compound	system	functional	remark	ΔE_initial(Mo 3d5/2) relative to Mo bonded to 2 O and 2 Cl in MoO2Cl2(g) [eV]
OH/H-terminated AlN(10-10) (one OH on each top-layer Al, one H on each top-layer N)	Mo atom (bonded to 2 O and 2 Cl, and to 2 O of the surface) of intact adsorbed MoO2Cl2, at a coverage of 1.08/nm²	r2SCAN ΔSCF on r2SCAN+rVV10 geometries	not checked against measurements; the surface is metastable, as it has a lower form; less sure for a transition metal in a compound	-1.04